First-principles data

| Crystal | Symmetry | Case | Method | Remark | Result |
|---|---|---|---|---|---|
| Cr5Fe3 | Cmmm | - | MEAM (force field) | without LO-TO splitting | highest-frequency Γ mode without LO–TO splitting 264 cm-1 |
| Lu2S2Te | Immm | (010) surface, 13.1 Å film | HSE | - | mean nearest-neighbor separation 2.694 Å; slab thickness d between the centres of the outermost atoms 11.60 Å; minimum interatomic distance 2.556 Å |
| TiMoSi | Pnma | (001) surface, 12.0 Å film | vdW-DF2 | - | density of states within about 0.2 eV of the Fermi energy 0.660 states/eV per atom |
| GeS | Amm2 | neutral hydrogen at an interstitial site (H_{i}), 24-atom supercell | HISS | - | density of states within about 0.4 eV of the Fermi energy 0.125 states/eV per atom |
| Ba2SnPbRh2Ge4 | Amm2 | - | PET-OMat-S (machine-learned potential) | - | modulus of rigidity (Hill average) 29.25 GPa; E_Hill 76.58 GPa; max. Γ phonon freq. (computed cell) 205.2 cm-1; mixing energy relative to BaSnRhGe2 and BaPbRhGe2 in the I4mm structure -0.933 meV/atom; ν_VRH 0.309; longitudinal sound speed in the polycrystalline material 3.740 km s⁻¹ |
| HfNbMn2 | Fm-3m | (110)-oriented surface, t_film = 8.7 Å | GGA-PBEsol | - | calculated E_g 0.00 eV |
| MgCu2SiS4 | Pmn21 | antimony-on-silicon substitution (Sb_{Si}), on 1 of 4 sublattice sites | PBEsol+D3(BJ) | doubtful: the moment doesn't fit the electron count, so bands are partly filled on this k-mesh | total spin moment per cell 0.892 μB; maximum local spin moment 0.121 μB |
| palmierite-type Sr3V2O8 | - | aluminum-on-vanadium substitution (Al_{V}), on 1 of 8 sublattice sites | MS-B86bl | doubtful: it includes the strain energy of another functional's geometry | substitution energy E_sub 4.48 eV |
| Rh3In | I4/mmm | Ge substituting for In, 1 in 8 | HISS | - | density of states within about 0.4 eV of the Fermi energy 0.451 states/eV per atom |
| V2CoNiSi2 | R-3m | (11-20) surface, 7.6 Å film | r²SCAN | - | electron work function 4.56 eV |
| Mo2Ga2C | P63/mmc | zinc-on-molybdenum substitution (Zn_{Mo}), on 1 of 16 sublattice sites | GGA-PBEsol | - | density of states within about 0.4 eV of the Fermi energy 0.384 states/eV per atom |
| B3 MgSe | - | chromium-on-magnesium substitution (Cr_{Mg}), Cr doping level: 12.5% | PBEsol+DMFT | - | maximum long-time d-shell magnetic moment in the paramagnetic phase 3.919 μB; maximum instantaneous local moment of a d shell 3.975 μB |
| Ca6Pd5Ag | Cmmm | (010) surface, 14.9 Å film | DFT-LDA | doubtful | density of states within about 0.2 eV of the Fermi energy 0.337 states/eV per atom |
| Hf2CrIn | P4/mmm | (110)-oriented surface, t_film = 11.5 Å | GGA-PBEsol | - | mean nearest-neighbor separation 2.763 Å; slab thickness d between the centres of the outermost atoms 9.555 Å; minimum interatomic distance 2.594 Å |
| NbRhAl2 | Cmmm | - | WC | - | density of states within about 0.4 eV of the Fermi energy 0.393 states/eV per atom |
| SnGe2Si5 | P3m1 | cobalt-on-silicon substitution (Co_{Si}) (site 4 of 10), on 1 of 30 sublattice sites | TM | doubtful: it includes the strain energy of another functional's geometry | substitution energy E_sub 1.66 eV |